Calculated properties

We ran PBEsol on the (11-20) surface of Sc2TeSe in P63/mmc (3.9 Å film) and found that its mean density of states in a window of roughly ±0.4 eV centred on E_F is 0.820 states/eV per atom.
We ran HSE06 on AlCuRhTi in F-43m and found that its mean density of states in a window of roughly ±0.4 eV centred on E_F is 0.558 states/eV per atom.
We ran vdW-DF-cx on a H(i)^{×} center in AgSrBa2 in R3m (28-atom supercell) and found that its mean density of states in a window of roughly ±0.4 eV centred on E_F is 0.844 states/eV per atom.
We ran LDA on an Al(Ge) center (site 4 of 5) in Ge5Si2C in Pm (5% Al substitution) and found that its mean density of states in a window of roughly ±0.4 eV centred on E_F is 0.149 states/eV per atom.
We ran PBEsol on an Al(Pt) center in ZnPtHfMg in F-43m (25% Al substitution) and found that its mean density of states in a window of roughly ±0.4 eV centred on E_F is 0.337 states/eV per atom.
When a Si(C)^{×} center in Sc3SiC in Pm-3m (35-atom supercell) is calculated with PBEsol, the mean density of states in a window of roughly ±0.4 eV centred on E_F is 0.421 states/eV per atom.
When Pt4CoFe5 in Pmmm is calculated with PBEsol, the mean density of states in a window of roughly ±0.4 eV centred on E_F is 0.932 states/eV per atom, the spin polarisation of the electronic states near the Fermi level is -29.28 % and the largest local magnetic moment (spin contribution) is 2.886 μ_B.
We ran r2SCAN on a Ta(Sc) center (8-fold site) in AgPt3Sc4 in R-3m (1-in-16 replacement) and found that its mean density of states in a window of roughly ±0.4 eV centred on E_F is 0.651 states/eV per atom.